Computed values

compound & case & method & remark & result \\
\hline
bare monoclinic HfO2(-111) & band of the Mo-Cl stretch of Cl bonded to Mo (one mode per cell) at the reacting site after the step MoO2Cl2 → MoO2Cl* + Cl*, 1.3 nm² cell & PBEsol & such values missed their lab check in r2SCAN+rVV10; the product may have lower forms & harmonic normal-mode frequency 411 1/cm \\
monoclinic zirconium oxide & H–F complex (H_i–F_i), charge 0, C1 symmetry, local vibrational mode: the highest of 2, mainly a stretch of O-H & r²SCAN & the structure may be metastable in r2SCAN & mode frequency (harmonic) 3603 1/cm; harmonic frequency with the defect's H replaced by D 2620 1/cm; ¹⁸O-labelled mode wavenumber in the harmonic approximation (label replacing one ¹⁶O at 0.97 Å from the H of the defect) 3591 1/cm \\